Computed values

According to LAK on r2SCAN geometries, a Zn atom (bonded to 4 O; 3.51 Å from the defect) at an O vacancy holding one H (charge -1; as H on metal; the missing O was bonded to 1 In and 3 Zn; nearest metals Zn at 1.9 Å, Zn at 2.0 Å, Zn at 2.1 Å, In at 2.6 Å and Zn at 3.1 Å) in non-crystalline In-Zn oxide of metal composition In:Zn = 1:5 (remark: such values missed their lab check; a learned potential made the glass; metals trap two of the electrons, and in HSE06 such forms are almost never as stable as charge +1) has a ⁶⁷Zn NQCC (C_Q) of 19.4 MHz.